First-principles data

amorphous HfO₂ film surface with an areal OH density of 6.7/nm², reaction O-H* + Hf(NMe2)4 → O-Hf(NMe2)3* + HNMe2 (Hf(NMe2)4 = tetrakis(dimethylamido)hafnium) at a full inhibitor layer of phenylphosphonic acid (bound by PhPO3H2 + OH* → PC6H5O3* + H* + H2O; 3.3 per nm²), A = 1.19 nm² per cell by HSE06-D3(BJ)//r2SCAN+rVV10 (remark: not checked against measurements; a surface atom is drawn up, over an unknown barrier; one patch of a glass that a learned potential made) → reaction energy to the adsorbed products, relative to the separated reactants 0.91 eV, ΔE, separated reactants → separated products 0.29 eV